Computed values

compound  symmetry  case  theory  remark  isotropic ¹³C hyperfine coupling constant [MHz]  b(¹³C) (where A∥ = a + 2b) [MHz]
C  Fd-3m, #227  boron–carbon complex (B_C–C_i), charge 0, spin 1/2, about Cs symmetry, nucleus: C with 4 C at 1.35 to 1.54 Å, 1.35 Å from the atom with the most spin  r2SCAN on HSE06 geometries  in a test radical the isotropic part was over 25% off the all-electron value  -26.4  2.09